Simulation summary

We ran hybrid DFT (HSE06) on V_Al-V_N in wurtzite aluminium nitride (P6_3mc, No. 186) (charge +3, spin 3/2, about Cs symmetry, nucleus: Al with 4 N at 1.87 to 1.89 Å, 1.89 Å from the atom with the most spin, mean of 2 alike, the higher in isotropic coupling's size of 2 such) (remark: a state with opposed spins is lower; the ground state is unsure; the isotropic part lacks core polarization) and found that its principal ²⁷Al hyperfine coupling of smallest magnitude is -9.06 MHz, its ²⁷Al principal hyperfine constant A_ii (middle in magnitude) is -9.80 MHz and its largest-magnitude principal value of the ²⁷Al hyperfine tensor is -10.1 MHz.

When the point defect V_Al in α-aluminum(III) oxide (charge +3, spin 2, about C1 symmetry, nucleus: Al with 6 O at 1.82 to 1.94 Å, 1.9 Å from the atom with the most spin) is calculated with hybrid DFT (HSE06) (remark: a lower, rearranged state exists; the state is in doubt; the ground state is unsure; the isotropic part lacks core polarization), the principal ²⁷Al hyperfine coupling of smallest magnitude is -8.52 MHz, the ²⁷Al principal hyperfine constant A_ii (middle in magnitude) is -8.86 MHz and the largest-magnitude principal value of the ²⁷Al hyperfine tensor is -9.67 MHz.